First-principles data

formula  space group  system  functional  remark  result
rhombohedral NdNa3Br6 (10-11)  R3  -  r2SCAN+rVV10  -  surface energy σ 0.3 J m⁻²
tetragonal Al2GeTe  I-42d  -  r2SCAN+rVV10  -  frequency of the softest optical mode at the Brillouin-zone center 75 cm⁻¹; highest Γ-point phonon frequency including LO–TO splitting 404 cm⁻¹; inverse effective dielectric constant (1/ε_∞ − 1/ε_0) 0.0185
rhombohedral NbTi4C3N2  R-3m  compare: mixture  BEEF-vdW against the same mixture relaxed again  -  ΔE vs. competing-phase mixture (BEEF-vdW) 10 meV/atom
zircon VDyO4 (100)  -  -  r2SCAN+rVV10  4f levels left out  VBM depth below vacuum 7.6 eV
rhombohedral NbZr4C5  R-3m  -  r2SCAN, from the Fermi surface  -  average plasma frequency ω_p 3.91 eV
orthorhombic Hf3Sc  Cmcm  spin-orbit: if heavy  Ziman's formula (on r2SCAN's electron-phonon coupling, with PBEsol's spin-orbit correction)  -  temperature coefficient of the phonon-limited resistivity at 300 K (r2SCAN, with any spin-orbit correction) 0.353 % per K
triclinic Ag3LiO4  P-1  -  DFT-r2SCAN  -  mean atomic volume 13 Å3/atom
Mn2Co3Al  Cmmm  -  r2SCAN+DMFT at 600 K with a fixed double counting, paramagnetic, with an assumed rate for phonons  -  dc resistivity ρ at T = 600 K (DMFT) 159 micro-ohm cm; DMFT Seebeck coefficient at 600 K 15.9 uV/K
monoclinic ScZnCuTe3  C2/m  -  DFT-r2SCAN  -  magnetic moment 0.0 μ_B/atom
rhombohedral Sr2N  R-3m  -  DFT-r2SCAN  -  shear modulus 11 GPa; Young's modulus (Y) 29 GPa
trigonal Ga3Ni2  P-3m1  -  DFT-r2SCAN  -  bulk elastic modulus 144 GPa
monoclinic V3KO7 (10-1)  C2/m  -  DFT-r2SCAN  -  surface energy σ 0.5 J m⁻²
tetragonal Al2Nb3  P4/mbm  -  linear response in r2SCAN  -  EPC constant λ 0.20
tetragonal Al4Sr11BaO16F4  P422  -  r2SCAN+rVV10  -  shear modulus 64 GPa; Young's modulus (Y) 160 GPa
NiAsO3  P21/c  -  r2SCAN+U  -  magnetic moment 0.0 μ_B/atom
trigonal Be2Ni3Si (10-11)  P-3m1  non-spin-polarized  r2SCAN+rVV10  -  work function 4.7 eV